* sodium thallide (P63/mmc), relaxed using the r2SCAN functional: r2SCAN + Boltzmann transport with a constant relaxation time (remark: this method missed its lab check on Hall coefficients for a constant mean free path; so anisotropic that a polycrystal's value can lie far from the mean) ordinary low-field Hall coefficient RH for B ∥ a at 295 K (negative for electrons) -82.5 ×10⁻¹⁰ m³/C, ordinary part of the weak-field Hall coefficient at 295 K for H//c (RH < 0 if electron-like) -21.5 ×10⁻¹⁰ m³/C, low-field ordinary Hall constant at 295 K, averaged over field directions (positive if hole-like) -62.2 ×10⁻¹⁰ m³/C
* clean (0001) facet of Ru, tricarbonyl(2,3-dimethylbutadiene)ruthenium adsorbed on a full inhibitor layer of (dimethylamino)trimethylsilane (bound by SiMe3(NMe2) → SiC5H14N* + ½ H2; 1.9 per nm²), supercell area of 1.57 nm²: r2SCAN+rVV10 (remark: not checked against measurements; it binds more strongly between the inhibitors) ΔE_ads for the molecularly adsorbed state (negative = stable) -0.56 eV
* gas-phase dissociative ionization e⁻ + HfCl2(OEt) → HfCl2⁺ + OEt + 2 e⁻: ωB97M-V//ωB97X-D3(BJ) (remark: not checked against measurements; a structure keeps a stray imaginary mode) minimum energy thermochemically required for the reaction at 0 K 12.74 eV
* a-InGaZnO4 model prepared by cooling at 270 K/ps, In atom (neighbours O at 2.02, 2.03, 2.08, 2.29 and 2.44 Å; nearest metal In at 3.17 Å; 4.91 Å from the defect) at an O vacancy (charge +1; the missing O was bonded to 2 In, 1 Ga and 1 Zn; nearest metals In at 1.9 Å, Zn at 2.3 Å, In at 2.8 Å, Ga at 3.3 Å and Ga at 3.4 Å): LAK on r2SCAN geometries (remark: not checked against measurements; a learned potential made the glass; it may ionize in a larger cell; the isotropic part lacks core polarization; this form is never the stable one in HSE06) isotropic ¹¹⁵In HFCC 120 MHz, weakest principal hyperfine coupling to the indium-115 nucleus 118 MHz, intermediate-magnitude principal value of the ¹¹⁵In hyperfine tensor 118 MHz, A_max(¹¹⁵In) (hyperfine principal value of largest magnitude) 125 MHz
* wurtzite aluminum nitride (P63mc), C interstitial defect, charge +4, C3v symmetry, local vibrational mode: the highest of 2, 2-fold degenerate: r2SCAN mode kinetic energy fraction on the defect C 0.70, fraction of the mode's kinetic energy on an N atom 1.38 Å from the defect's C (largest fraction among 3 such atoms) 0.08, kinetic energy distribution (KED) fraction for the 2nd most contributing of 3 N atoms located 1.38 Å from the defect C 0.08, proportion of the vibrational mode's kinetic energy carried by an N neighbour 1.38 Å away from the C of the defect (3rd greatest share of 3 such neighbours) 0.08
* Fe(CO)3⁻ + C2H4⁺ ion-pair channel of gas-phase Fe(C2H4)(CO)3 under electron impact: r2SCAN-D4//ωB97X-D3(BJ) (remark: not checked against measurements; a ground state's spin is unsure) minimum energy thermochemically required for the reaction at 0 K 9.57 eV
* amorphous Al2O3 film surface with an areal OH density of 7.2/nm², tetrakis(dimethylamido)molybdenum adsorbed on a full inhibitor layer of bis(dimethylamino)dimethylsilane (bound by SiMe2(NMe2)2 + H* → SiC4H12N* + C2H7N; 1.8 per nm²), supercell area of 1.11 nm²: transition-state theory on r2SCAN+rVV10 (remark: not checked against measurements; one patch of a glass that a learned potential made; the slab has a lower form; with estimated vibrations) log10[k_des,mol (s⁻¹)] at 150 °C 12.7
* gas-phase reaction BiH2Ph → BiH + C6H6: PBE0-D3(BJ) (remark: not checked against measurements; the products need a change of spin) single-step barrier height in enthalpy at 298 K 110.9 kJ/mol, entropy change from reactants to transition state at 298 K and 1 bar, one step -9 J/(mol K)
* gaseous InH2(OH2)⁻, singlet, in loosely held pieces, anion of: aquadihydridoindium: ωB97X-D3(BJ) Hirshfeld charge of the indium atom -0.29 e
* amorphous Si3N4 with 4.3 NH2 and 4.3 NH per nm², benzotriazole adsorbed, 1.16 nm² cell: transition-state theory on HSE06-D3(BJ)//r2SCAN+rVV10 (remark: not checked against measurements; one patch of a glass that a learned potential made; the slab has a lower form) kB T² d ln k_des/dT for molecular desorption at 250 °C 1.06 eV, log10[k_des,mol (s⁻¹)] at 150 °C 4.5, log10[k_des,mol (s⁻¹)] at 250 °C 7.0, log10[k_des,mol (s⁻¹)] at 350 °C 8.6, log10[k_des,mol (s⁻¹)] at 450 °C 9.7
* bare (110) face of RuAl, Mo atom (in Cl4Mo; bonded to 4 Cl, and to 2 Ru and Al of the surface) of reacted MoCl5 (split into Cl4Mo (on Al and Ru) and Cl (on Al and Ru)), adsorbed at an areal density of 1.00/nm²: RPBE ΔSCF on r2SCAN+rVV10 geometries (remark: not checked against measurements; other products may be lower; about the mean of a spin-split line; less sure for a transition metal in a compound) Mo 3d5/2 core-level shift vs. Mo bonded to 6 C in gaseous molybdenum hexacarbonyl (adsorbate-free surface work function added) -1.81 eV
* solid Hf(C9H27Si4)(NMe2)3 (C9H27Si4 has SMILES C[Si](C)(C)[Si-]([Si](C)(C)C)[Si](C)(C)C), R3c molecular crystal with 2 formula units in the primitive unit cell: PBE0-D4//rev-vdW-DF2 (remark: the same calculation in rev-vdW-DF2 missed its lab check on differences between like compounds) vibrationless sublimation energy Δ_subE at 0 K 113.7 kJ/mol, subl. enthalpy (298 K) 110.6 kJ/mol, DFT-D4 dispersion term in the electronic sublimation energy 132.0 kJ/mol